At the optB88-vdW//rev-vdW-DF2 level, the reaction Ru(PhEt)(chd)* → Ru(chd)* + PhEt* on Ru(10-15) precovered with 11.8 H per nm² (1.69 nm² cell, PhEt: ethylbenzene, chd: 1,3-cyclohexadiene) (remark: the same calculation in rev-vdW-DF2 missed its lab check on clean surfaces' barriers; the barrier may be too high, as the path starts above the reactants' lowest state; any barrier to entering the layer is left out) shows an ETS − E(gas-phase reactant) of -3.12 eV.

At the RPBE//rev-vdW-DF2 level, the dissociation of adsorbed TaF5 into adsorbed TaF4 and F on the Cl-covered, Si-terminated TaSi2(10-12) surface (7.9 Cl nm⁻²) (surface cell area 1.53 nm²) (remark: the surface itself rearranges; counts from the reactant's rearranged layer; the top may be too high, as its layer is in a higher form than the reactant's; may include a further rebuilding of the surface) shows an ETS − E(gas-phase reactant) of 2.85 eV.

At the RPBE//rev-vdW-DF2 level, the reaction Ni(PF3)4* → Ni(PF3)3* + PF3* on Ni/Si-terminated NiSi(111) precovered with 2.6 Si per nm² (1.54 nm² cell) shows an ETS − E(gas-phase reactant) of 1.62 eV.

According to r2SCAN+rVV10//rev-vdW-DF2, the reaction HCOOH* → CHOH* + O* on Ir(111) precovered with 1.2 (EtCp) per nm² (1.61 nm² cell) (remark: the same calculation in rev-vdW-DF2 missed its lab check on clean surfaces' barriers; any barrier to entering the layer is left out) has an ETS − E(gas-phase reactant) of -0.09 eV.

According to RPBE//rev-vdW-DF2, the reaction Rh(acac)(cod)* → Rh(cyclo[CH2CH2CHCHCH2CHCHCH])(acac)* + H* on Rh(111) precovered with 11.4 Al per nm² (1.57 nm² cell, acac: acetylacetonate, cod: 1,5-cyclooctadiene) (remark: the layer has a lower arrangement that the search missed; the search may have missed a lower arrangement of the layer) has an ETS − E(gas-phase reactant) of -0.15 eV.

According to r2SCAN+rVV10//rev-vdW-DF2, the reaction HN(CH3)2* → N(CH3)2* + H* on Al-terminated γ-TiAl(110) precovered with 8.8 C per nm² (1.37 nm² cell) (remark: the same calculation in rev-vdW-DF2 missed its lab check on clean surfaces' barriers; the layer has a lower arrangement that the search missed; the surface itself rearranges; counts from the reactant's rearranged layer; may include a further rebuilding of the surface; the layer is metastable; any barrier to entering the layer is left out; the slab's lower magnetic state isn't used) has an ETS − E(gas-phase reactant) of -1.43 eV.

According to optB88-vdW//rev-vdW-DF2, the reaction Si3H8* → SiH3SiH2* + SiH3* on Si-terminated IrSi(011) (axes b < a < c) precovered with 5.1 F per nm² (surface cell area 1.57 nm²) (remark: the same calculation in rev-vdW-DF2 missed its lab check on clean surfaces' barriers; the surface itself rearranges; any barrier to entering the layer is left out; only an estimate, as no saddle converged; further bonds break past the saddle) has an ETS − E(gas-phase reactant) of -0.53 eV.

At the rev-vdW-DF2 level, Ni(iPr-amd)2* → Ni(CH3CH(CH2)NC(CH3)NCH(CH3)CH3)(iPr-amd)* + H* on Al/Ni-terminated NiAl(110) precovered with 3.0 C2H5 per 100 Å² (1.64 nm² cell, iPr-amd: N,N'-diisopropylacetamidinate) (remark: this method missed its lab check on clean surfaces' barriers; the surface itself rearranges; any barrier to entering the layer is left out) shows an ETS − E(gas-phase reactant) of 0.14 eV.